First-principles data

vanadium indium gallium carbide V$_4$InGaC$_2$ (P$\bar{6}$m2) | r²SCAN | V 3d projected DOS at the Fermi level (states/eV per V atom) 1.07 | In 5s projected DOS at the Fermi level (states/eV per In atom) 0.004 | In 5p projected DOS at the Fermi level (states/eV per In atom) 0.17 | Ga 4s projected DOS at the Fermi level (states/eV per Ga atom) 0.004 | Ga 4p projected DOS at the Fermi level (states/eV per Ga atom) 0.16 | C 2p projected DOS at the Fermi level (states/eV per C atom) 0.051